Compound; Symmetry; Case; Functional; Remark; Result
trigonal Ag2LaLiP2; P-3m1; (10-10) surface plane, slab thickness = 3.7 Å; DFT-HSE06; doubtful: it includes the strain energy of another functional's geometry; surface energy 1.15 J/m2
VPdNi4; F-43m; Zn substituting for Pd, 1 in 4; DFT-HSE06; -; DOS within ~0.4 eV of EF 0.600 states/eV per atom
orthorhombic MgCa3O4; Cmmm; -; DFT-r2SCAN; -; "unit-cell parameter a 6.617 Å; lattice constant b 9.348 Å; c 3.309 Å; ρ 3.384 g/cm^3; mean nearest-neighbour distance 2.301 Å; average distance from O to its 6 nearest neighbors 2.340 Å"
triclinic GaIn5P2Sb4; P1; Cd at the In position (site 3 of 5), 1 out of 10; DFT-r2SCAN; -; DOS within ~0.4 eV of EF 0.176 states/eV per atom